* Sc2AlGaN4 [Cm]: PBEsol (remark: doubtful: it includes the strain energy of another functional's geometry) energy of mixing from ScAlN2 and ScGaN2 in the C2/m structure 2.713 meV/atom